Q: What does HISS give for As on Si's site next to a vacancy of Si in 4H-SiC in P63mc (on the hexagonal site of Si and the quasi-cubic site of Si, net spin 2 μB at charge +1 and 3 μB at charge 0, in a metastable form at charge +1) (remark: the same atoms are lower as another defect; may be a broken-symmetry spin state; the spin is unsure)?
A: The mass-weighted atomic displacement between the relaxed +1 and 0 charge states is 1.02 amu^½ Å and the maximum atomic displacement between charge states +1 and 0 is 0.14 angstrom.

Q: What does DD-r2SCAN give for the Si_Hf–Si_Hf complex in m-HfO₂ (net spin 0 μB at charge -2 and 1 μB at charge -3, in a metastable form at charge -2) (remark: one charge is never the lowest (negative U); the pair isn't bound at some charges)?
A: The mass-weighted atomic displacement between the relaxed -2 and -3 charge states is 8.17 amu^½ Å and the maximum atomic displacement between charge states -2 and -3 is 1.13 angstrom.

Q: What does r²SCAN give for Li_Al in w-AlN (net spin 3 μB at charge +1 and 2 μB at charge 0, in a metastable form at charge 0) (remark: the spin is unsure)?
A: The mass-weighted atomic displacement between the relaxed +1 and 0 charge states is 1.12 amu^½ Å and the maximum atomic displacement between charge states +1 and 0 is 0.12 angstrom.

Q: What does DD-r2SCAN give for Te_O in corundum (Al₂O₃) (net spin 0 μB at charge 0 and 1 μB at charge -1) (remark: one charge is never the lowest (negative U))?
A: The mass-weighted atomic displacement between the relaxed 0 and -1 charge states is 6.88 amu^½ Å and the maximum atomic displacement between charge states 0 and -1 is 0.82 angstrom.

Task: estimate the HSE result for the C_O–Cuᵢ complex in alpha-quartz SiO₂ in P3₂21 (net spin 1 μB at charge +2 and 2 μB at charge +1) (remark: may be a broken-symmetry spin state; the spin is unsure).
Answer: mass-weighted atomic displacement between the relaxed +2 and +1 charge states 6.83 amu^½ Å and maximum atomic displacement between charge states +2 and +1 0.75 angstrom